We ran transition-state theory on rev-vdW-DF2//r2SCAN+rVV10 (no better than guessing on published processes) on the initial uptake of MoCl5 after the inhibitor 1,3-dimethylimidazol-2-ylidene (100 Pa; a layer with a one-molecule gap in each cell wherever it stays) on bare Mo(110) versus amorphous Si3N4 with 4.3 NH2 and 4.3 NH per nm² (precursor at 10 Pa) (remark: this method missed its lab check on sticking probabilities; first steps on ideal surfaces, not a film's selectivity; one patch of a glass that a learned potential made; the slab has a lower form; this approach missed its lab check on selectivity; uptake on Mo(110) may be too high; uptake on Si3N4 may be too high) and found that its log10 of the uptake rate on Mo(110) over that on Si3N4 (250 °C) is 0.0 and its log10 of the uptake rate on Mo(110) over that on Si3N4 (400 °C) is 0.5.